Task: estimate the r²SCAN result for Co3FeZr4 in I4/mmm, #139.
Answer: shear modulus of elasticity 66.5 GPa, Young modulus 171 GPa, Poisson's ratio ν 0.28, density ρ 7.54 g cm⁻³, bulk modulus 131 GPa and universal elastic anisotropy index 0.08

Q: What does r²SCAN give for Y2NiIrAl in Imm2?
A: The shear modulus of elasticity is 39.4 GPa, the Young modulus is 106 GPa, the Poisson's ratio ν is 0.34, the density ρ is 7.78 g cm⁻³, the bulk modulus is 112 GPa and the universal elastic anisotropy index is 0.72.

Q: What does r²SCAN give for Li3HoSb2 in P-3m1?
A: The shear modulus of elasticity is 37.3 GPa, the Young modulus is 88.7 GPa, the Poisson's ratio ν is 0.19, the density ρ is 5.64 g cm⁻³, the bulk modulus is 47.4 GPa and the universal elastic anisotropy index is 0.79.

Task: estimate the r²SCAN+U result for Ba2Mn(OH)6 in P21/c.
Answer: shear modulus of elasticity 20.4 GPa, Young modulus 53.0 GPa, Poisson's ratio ν 0.30, density ρ 4.35 g cm⁻³, bulk modulus 44.0 GPa and universal elastic anisotropy index 1.0

Task: estimate the r²SCAN result for RuAsSe in P21/c, #14.
Answer: shear modulus of elasticity 102 GPa, Young modulus 249 GPa, Poisson's ratio ν 0.22, density ρ 7.99 g cm⁻³, bulk modulus 149 GPa and universal elastic anisotropy index 0.34
Experiment gives it a density of 8.11 g/cm³ (arsenopyrite type, 298 K, X-ray density).

Q: What does r²SCAN+U give for MoCa2O4 in Pbca, #61?
A: The shear modulus of elasticity is 58.2 GPa, the Young modulus is 154 GPa, the Poisson's ratio ν is 0.32, the density ρ is 4.31 g cm⁻³, the bulk modulus is 142 GPa and the universal elastic anisotropy index is 0.52.

Q: What does r²SCAN give for Ta6Mg3O11 in P-3m1, #164?
A: The shear modulus of elasticity is 101 GPa, the Young modulus is 260 GPa, the Poisson's ratio ν is 0.29, the density ρ is 9.38 g cm⁻³, the bulk modulus is 204 GPa and the universal elastic anisotropy index is 0.14.

Q: What does r²SCAN give for ordered Zr0.75Ti0.25Co2 in R3m, #160?
A: The shear modulus of elasticity is 77.6 GPa, the Young modulus is 202 GPa, the Poisson's ratio ν is 0.30, the density ρ is 8.06 g cm⁻³, the bulk modulus is 168 GPa and the universal elastic anisotropy index is 0.20.